Computed values

At the transition-state theory on optB88-vdW//r²SCAN+rVV10 level, the reaction O-H* + Hf(NMe2)4 → O-Hf(NMe2)3* + HNMe2 (Hf(NMe2)4 = tetrakis(dimethylamido)hafnium) at a full inhibitor layer of butylphosphonic acid (bound by BuPO3H2 + OH* → PC4H10O3* + H2O; 0.7 per nm²) on amorphous SiO2 with a methylated surface, used as a model of SiOCH, having 2.8 Si-CH3 and 1.4 OH per square nanometer (1.45 nm² cell, gas at 10 Pa) (remark: not checked against measurements; from a constrained structure, not a true saddle; one patch of a glass that a learned potential made; the slab may have a lower form; the top may be a constrained point on the way into the layer; with estimated vibrations) shows a log10 of the rate constant from the adsorbed state in s⁻¹ at 250 °C of 5.3.

At the transition-state theory on optB88-vdW//r²SCAN+rVV10 level, the reaction MoCl5 → MoCl4* + Cl* at a full inhibitor layer of butylphosphonic acid (bound by BuPO3H2 → PC4H10O3* + ½ H2; 5.7 per nm²) on clean Ru(0001) surface (1.57 nm² cell, gas at 10 Pa) (remark: not checked against measurements; each molecule is taken to wait as the bound ion; from a constrained structure, not a true saddle; the adsorbed precursor is ionized, so this holds only at about one per cell; the inhibitors move aside, over an unknown barrier; the reference layer relaxed to a lower form; with estimated vibrations) shows a log10 of the rate constant from the adsorbed state in s⁻¹ at 400 °C of -34.0.